BaZrN2 (I-42d) was studied in LDA (VWN) (remark: doubtful: it includes the strain energy of another functional's geometry), where its ΔE relative to P4/nmm equals 100.4 meV/atom.

titanium vanadium germanide (TiVGe) (#139) was studied in DFT (LDA) (remark: doubtful: it includes the strain energy of another functional's geometry), where its ΔE relative to P4/nmm equals 1.64 meV/atom.

niobium nickel germanide (NbNiGe) (#139) was studied in vdW-DF-cx (remark: doubtful: it includes the strain energy of another functional's geometry), where its ΔE relative to P4/nmm equals -0.12 meV/atom.

Within PBEsol+D3(BJ), intermetallic InBi (#216) (remark: doubtful) is found to have a ΔE relative to P4/nmm of 155.3 meV/atom.